Computed values

According to r2SCAN+rVV10, Hf0.5Zr0.5O2 (Pca2₁) doped with Ti at 6.25% of the cation sublattice (lattice-matched to the polar phase's (111) plane under -2% biaxial strain, own minimum-energy orientation, cation disorder from a single Hf15Zr15Ti2O64 SQS) has an average AIM (Bader) charge of Ti of 2.36 e, an average AIM (Bader) charge of Hf of 2.72 e, an average AIM (Bader) charge of Zr of 2.69 e and an average AIM (Bader) charge of O of -1.34 e. According to r2SCAN+rVV10, t-phase ZrO2 (space group P42/nmc) with 6.25 cation% Ti (lattice-matched to the polar phase's (001) plane under -2% biaxial strain, own minimum-energy orientation, cation disorder from a single Zr30Ti2O64 SQS) has an average AIM (Bader) charge of Ti of 2.33 e, an average AIM (Bader) charge of Zr of 2.69 e and an average AIM (Bader) charge of O of -1.34 e.